DFT results

Formula  Functional  Remark  Result
Ni4B3 on AlGaN2(10-10)  r2SCAN  -  interface energy 1.67 J/m²
ScAl₃/CdZnTe₂(110)  r2SCAN  -  interface energy 0.80 J/m²
crystalline TaAlC2 on amorphous Al2O3 with 7 O/nm² between them  r2SCAN  a learned potential made the glass; this method failed its lab check  effective work function 4.191 eV
LaSi/BeTe(110)  r2SCAN  -  interface energy -0.97 J/m²